Calculated properties

[PBE+D3(BJ)] Mo2WTaSe8 [P-6m2], -0.5% biaxial strain in the (11-20) plane: V/N = 20 Å³ per atom
[PBE+D3(BJ)] Mo3VS7Se [Cm], at 6 GPa: V/N = 16 Å³ per atom
[optB88-vdW] ordered TiSe0.5Te1.5 [P2_1/m]: V/N = 28 Å³ per atom
[PBE] Ru2Pt [P-62m]: V/N = 14 Å³ per atom